Simulation summary

Ga-site La in ZnInGaO₄ (R3m) (ordered model, neutral, 1e20 defects/cm³) was studied in r2SCAN + T-matrix and Boltzmann transport (remark: this method missed its lab check; the real, disordered material conducts heat much less well), where its average inverse relaxation time for phonon-defect scattering at 1.5 THz (mass term only) equals 0.67 ns⁻¹.